## S4 Sn3 Sr1 [Pm]
r²SCAN+rVV10 and r²SCAN results
longitudinal piezoelectric e constant maximised over direction: 0.52 C/m²
maximum longitudinal piezoelectric strain coefficient: 13.4 pC/N
maximum shear piezoelectric charge constant: 20.5 pC/N
abs(d_h): 7.4 pC/N
max. longitudinal piezo voltage constant g: 56.5 mV m/N
largest squared electromechanical coupling coefficient for thickness vibration: 2.0 %

## Al1 Mg1 Rh1 Ti1 [F-43m]
r²SCAN results
longitudinal piezoelectric e constant maximised over direction: 0.32 C/m²
maximum longitudinal piezoelectric strain coefficient: 1.5 pC/N
maximum shear piezoelectric charge constant: 2.6 pC/N
abs(d_h): 0.0 pC/N
max. longitudinal piezo voltage constant g: 4.3 mV m/N
largest squared electromechanical coupling coefficient for thickness vibration: 0.1 %